First-principles data

| Formula | Case | Functional | Remark | Bader charge of Ru (ground state) [e] | Bader charge of Ru (with the core hole, counting its charge) [e] |
|---|---|---|---|---|---|
| Ru(0001), with a quarter layer of O in hcp hollows (2×2) | surface Ru atom (bonded to H and 9 Ru, and to Si of the adsorbate; 1.1 Å below the adsorbate-free surface's top heavy atom) beside reacted SiH2(NEt2)2 (split into C8H20N2Si (on O and Ru) and 2 × H (on Ru)), coverage 0.57 per nm² | r2SCAN on r2SCAN+rVV10 geometries | other products may be lower | -0.04 | -0.34 |